DFT results

Q: What does HSE06 hybrid DFT give for the neutral Mo vacancy (VMo) in niobium molybdenum nitride Nb3MoN4 (P-6m2, #187) (32-atom supercell, referenced to the pure elements) (remark: doubtful: it includes the strain energy of another functional's geometry)?
A: The formation enthalpy is -0.2 eV.

Task: estimate the HSE06 hybrid DFT result for the neutral Zr vacancy (VZr) in yttrium zirconium nitride Y3Zr2N4 (P-3m1, #164) (supercell size: 36 atoms).
Answer: DOS near E_F (about ±0.4 eV) 0.344 states/eV per atom

Q: What does r2SCAN meta-GGA give for substitutional Se on the Si site (SeSi) in Cu2MgS4Si (Pmn21, #31) (sublattice concentration 1/4)?
A: The cell parameter a is 7.577 angstrom, the b is 6.488 angstrom, the cell parameter along the c axis is 6.221 angstrom, the ⟨d⟩ from the doped site to its 4 NNs is 2.447 angstrom and the volume change per atom is 2.581 %.

Q: What does MGGAC give for a BInN2(110) slab (I-42d, #122) (7.9 Å thick film)?
A: The ionization energy is 5.2 eV.

Task: estimate the r2SCAN meta-GGA result for FeCo5Ga2 (I4/mmm).
Answer: cell parameter a 4.045 angstrom and cell parameter along the c axis 11.33 angstrom

Task: estimate the r2SCAN meta-GGA result for the potassium thallium indium fluoride KTlInF7 (Amm2, #38).
Answer: mean atomic volume 16 Å³ per atom

Task: estimate the r²SCAN+D3(BJ) result for Hf2S5TaTe (Cm, #8).
Answer: DOS near E_F (about ±0.2 eV) 0.316 states/eV per atom

Task: estimate the HSE06 hybrid DFT result for the neutral Pt vacancy (VPt) in W-Ru-Pt compound W3Ru3Pt2 (Pmmm, #47) (32-atom supercell, referenced to the pure elements) (remark: doubtful: it includes the strain energy of another functional's geometry).
Answer: formation enthalpy 4.6 eV

Task: estimate the r2SCAN meta-GGA result for Ta8Pt (Fmmm).
Answer: DOS near E_F (about ±0.4 eV) 0.843 states/eV per atom

Q: What does r2SCAN meta-GGA give for substitutional Sn on the Ge site (SnGe) in strontium copper gallium germanide Sr2Cu3Ga4Ge (P-4m2, #115) (sublattice concentration 1/4)?
A: The DOS near E_F (about ±0.4 eV) is 0.370 states/eV per atom.

Task: estimate the r2SCAN meta-GGA result for the chromium platinum palladium phosphide CrPt4PdP (P4/mmm, #123).
Answer: DOS near E_F (about ±0.4 eV) 0.649 states/eV per atom, spin polarisation near the Fermi level 68.83 % and maximum local spin moment 3.440 μ_B

Q: What does DFT (PBEsol) give for the neutral P vacancy (VP) (site 4 of 8) in ordered In0.375Ga0.25Al0.375P (Pm, #6) (supercell size: 32 atoms) (remark: doubtful)?
A: The total magnetic moment per cell is 0.491 μ_B and the maximum local spin moment is 0.045 μ_B.

Q: What does DFT (PBEsol) give for substitutional Pb on the Ga site (PbGa) in β-CuGaO2 (sublattice concentration 1/8)?
A: The total magnetic moment per cell is 1 μ_B and the maximum local spin moment is 0.226 μ_B.

Q: What does SOGGA11 give for Mo2S6Se2TaV (Pm, #6) (remark: doubtful: it includes the strain energy of another functional's geometry)?
A: The ΔE_f is -0.8 eV per atom.

Task: estimate the HSE06 hybrid DFT result for the (101) surface of Nb-Rh compound NbRh (P4/mmm, #123) (6.8 Å thick film).
Answer: DOS near E_F (about ±0.2 eV) 0.743 states/eV per atom

Q: What does HISS give for the niobium molybdenum germanide Nb4MoGe3 (I4/mcm, #140)?
A: The DOS near E_F (about ±0.4 eV) is 0.445 states/eV per atom.

Task: estimate the r2SCAN meta-GGA result for an ordered In0.4Ga0.6Sb(100) slab (I-4m2, #119) (8.9 Å thick film).
Answer: electron affinity (EA) 4.0 eV

Task: estimate the PET-OMat-S (machine-learned potential) result for the vanadium iron sulfide VFe5S8 (Pm, #6).
Answer: polycrystalline shear modulus in the Voigt-Reuss-Hill approximation 30.65 GPa, Hill-averaged Young's modulus 77.05 GPa, highest phonon frequency at q = 0 for the cell used in the calculation 434.9 1/cm, isotropic Poisson ratio (VRH) 0.257, v_L (polycrystal) 4.613 km s⁻¹ and polycrystalline shear wave velocity 2.639 km s⁻¹

Q: What does r²SCAN+D3(BJ) give for CdPSSe2 (C2/m, #12)?
A: The m_e* is 0.25 m₀.

Q: What does BEEF-vdW give for substitutional Sn on the Ti site (SnTi) (14-fold site) in GeN2Ti4 (Cmcm, #63) (sublattice concentration 1/24) (remark: doubtful: it includes the strain energy of another functional's geometry)?
A: The substitution energy E_sub is 3.8 eV.

Q: What does HSE06 hybrid DFT give for the Zr-Sn compound Zr2Sn (I4/mmm, #139)?
A: The DOS near E_F (about ±0.2 eV) is 0.371 states/eV per atom and the Fermi-surface average of v_F is 3.428 10⁵ m/s.

Q: What does r2SCAN meta-GGA give for the yttrium copper oxide Y3CuO (Cmcm, #63)?
A: The DOS near E_F (about ±0.4 eV) is 0.736 states/eV per atom.

Task: estimate the DFT-LDA result for the vanadium cobalt silicide VCoSi (Pnma, #62).
Answer: calculated band gap 0.0 eV

Task: estimate the evGW0@r²SCAN result for neutral interstitial O (O_{i}) in lithium yttrium sulfide LiYS2 (I41/amd, #141) (supercell size: 32 atoms).
Answer: calculated widest band gap in the vicinity of the Fermi level 3.415 eV and calculated highest occupied to lowest unoccupied eigenvalue gap 3.415 eV